DFT results

Crystal & Symmetry & System & Method & Remark & Equilibrium activation energy of diffusion by vacancies, from its most stable site [eV] \\
\hline
molybdenum & #229 & dissolved Na & optB86b-vdW on r2SCAN geometries & the same calculation in r2SCAN missed its lab check on differences between solutes & 3.86 \\
Zr & P63/mmc & dissolved Ta & RPBE on r2SCAN geometries & the same calculation in r2SCAN missed its lab check on differences between solutes & 2.90 \\
Cu & Fm-3m & dissolved Co & optB86b-vdW on r2SCAN geometries & the same calculation in r2SCAN missed its lab check on differences between solutes & 2.04 \\
tungsten & #229 & dissolved Ag & DFT-r2SCAN & this method missed its lab check on differences between solutes & 4.95 \\
Ru & P63/mmc & dissolved Al & PBEsol on r2SCAN geometries & the same calculation in r2SCAN missed its lab check on differences between solutes & 4.98 \\
Rh & Fm-3m & dissolved Al & optB86b-vdW on r2SCAN geometries & the same calculation in r2SCAN missed its lab check on differences between solutes & 3.64 \\
niobium metal & #229 & dissolved Mo & optB86b-vdW on r2SCAN geometries & the same calculation in r2SCAN missed its lab check on differences between solutes & 3.92 \\